DFT results

At the r2SCAN with HSE06 band edges level, Al on Si's site in Ca7NbSi4O17F in Pc (site 2a at 0.03 0.43 0.45, in the growth that favours it most) shows a midgap formation energy of 0.17 eV.

At the PBE0 level, the complex formed by interstitial H and a vacancy on the O sublattice in HfSiO$_{4}$ in No. 141 (remark: the atom fills the vacancy) shows a (+/3+) charge transition level above the VBM of 2.60 eV and a (-/+) charge transition level above the VBM of 5.95 eV.

At the r2SCAN+U level, a random solid solution of VRhO$_{3}$ in No. 167 shows an atomic volume of 10.3 Å3/atom.

According to HSE, a (11-1)-oriented surface of CuGaTeS in No. 9 (terminated by Te over Ga, from the bulk band edges) has a CBM depth below vacuum of 3.67 eV.

According to r2SCAN with HSE06 band edges, Te-site Nd in MgTe$_{2}$O$_{5}$ in No. 60 (remark: further charges may be stable) has an unpaired electron count excluding 4f shells at charge 0 of 1 and an unpaired electron count excluding 4f shells at charge -1 of 0.00.

According to r2SCAN with HSE06 band edges, Ge on Si's site in 4H-SiC in P63mc (site 2b at 1/3 2/3 0.25, in the growth that favours it most) has a formation energy at the VBM for charge state 0 of 0.84 eV.

At the r2SCAN+rVV10 with HSE06 band edges level, a vacancy on the Al sublattice in zincblende AlSb shows a number of unpaired spins in charge state -1 of 2, a number of unpaired spins in charge state -2 of 1 and a number of unpaired spins in charge state -3 of 0.00.

At the r²SCAN level, a (001)-oriented surface of Sr$_{3}$CaCu$_{4}$O$_{8}$ in No. 47 (terminated by SrO over CuO, SrO, CuO and CaO) shows a work function φ of 2.51 eV.

At the r2SCAN+rVV10 with HSE06 band edges level, Cu-site Tb in CuSbS$_{3}$ in No. 148 (in the growth that favours it most) (remark: further charges may be stable) shows a formation energy at the VBM for charge state +2 of -0.27 eV, a formation energy at the VBM for charge state +1 of 0.56 eV and a formation energy at the VBM for charge state 0 of 1.42 eV.

According to r²SCAN, a (01-120)-oriented surface of Zn$_{5}$Se$_{4}$S in No. 160 (terminated by Zn$_{5}$Se$_{4}$S over Zn$_{5}$Se$_{4}$S) has an average surface formation energy of 0.43 J/m² and a mean tensile surface stress τ (in-plane average) of 0.3 N/m.

At the r2SCAN with HSE06 band edges level, O-site F in CaAu$_{2}$O$_{4}$ in No. 88 (remark: further charges may be stable) shows a (0/+) charge transition level above the VBM of 2.04 eV, a donor ionization energy (0/+) of 1.31 eV, an acceptor ionization energy (-/0) of 2.67 eV and a (-/0) charge transition level below the CBM of 0.68 eV.

At the r2SCAN with HSE06 band edges level, Ge-site F in zincblende GeSi (in the growth that favours it most) shows a formation energy at the VBM for charge state +1 of 3.65 eV, a formation energy at the VBM for charge state 0 of 3.92 eV, a formation energy at the VBM for charge state -1 of 4.49 eV, a formation energy at the VBM for charge state -2 of 5.69 eV and a formation energy at the VBM for charge state -3 of 6.75 eV.

At the r²SCAN level, a (001)-oriented surface of Zr$_{5}$MnZn$_{4}$ in No. 123 (terminated by Zn over Zr, Zn, Zr, Zn, Zr and Zn and, on the other side, terminated by Zr over Mn) shows an average surface formation energy of 1.67 J/m² and a mean tensile surface stress τ (in-plane average) of 2.2 N/m.

At the r2SCAN+rVV10 level, a (100)-oriented surface of Ba$_{2}$P$_{7}$Cl in No. 11 (terminated by Cl over Ba and 2 P) shows an occupied surface-state energy referenced to the valence band top of 0.11 eV and an azimuthally averaged tensile surface stress of -0.1 N/m.

At the r²SCAN level, a (10-10)-oriented surface of CaZnSi in No. 194 (terminated by 2 Ca over ZnSi and, on the other side, terminated by ZnSi over ZnSi) shows an average surface formation energy of 1.37 J/m² and a mean tensile surface stress τ (in-plane average) of 1.0 N/m.

At the r2SCAN with HSE06 band edges level, a native Si interstitial in barium tetragermanate-type BaSi$_{4}$O$_{9}$ in No. 150 shows a number of unpaired spins in charge state +4 of 0.00, a number of unpaired spins in charge state +3 of 1, a number of unpaired spins in charge state +2 of 0.00, a number of unpaired spins in charge state 0 of 0.00, a number of unpaired spins in charge state -1 of 1 and a number of unpaired spins in charge state -2 of 0.00.

According to r²SCAN, a (110)-oriented surface of Zr$_{3}$Zn$_{3}$N in No. 227 (terminated by half a plane of Zn over 2 Zr) has a work function φ of 3.53 eV.

At the r²SCAN level, a (01-12)-oriented surface of Zn$_{2}$SeS in No. 156 (terminated by half a plane of Zn over S, from the bulk band edges) shows a CBM depth below vacuum of 3.90 eV.

According to r2SCAN with HSE06 band edges, N on O's site in LiC2O2 in C2/m (site 4h at 0 0.26 0.5, in the growth that favours it most) has a midgap formation energy of 2.48 eV.

According to r²SCAN, a (010)-oriented surface of orthorhombic perovskite BaPuO$_{3}$ (terminated by O over Pu, from the bulk band edges) has a valence band maximum below the vacuum level of 3.09 eV.

According to r²SCAN, the (112) surface of PbZr3O8 in I-42m (ending in 2 O over O, from the bulk band edges) has a CBM depth below vacuum of 4.56 eV.

At the r²SCAN level, a (111)-oriented surface of γ-Ge$_{3}$N$_{4}$ (terminated by half a plane of Ge over Ge and 4 N) shows a Ge surface-atom displacement along the outward normal, referenced to the slab center of 0.17 Å.

According to HSE, a (001)-oriented surface of Ba$_{2}$Pd(PO$_{4}$)$_{2}$ in No. 12 (terminated by O over O and Ba, from the bulk band edges) has a valence band maximum below the vacuum level of 6.38 eV.

According to r2SCAN+rVV10, Hf$_{3}$TiS$_{8}$ in No. 166 has a calculated energy band gap of an isolated layer of 1.04 eV and a calculated single-layer band gap including spin-orbit interaction of 0.96 eV.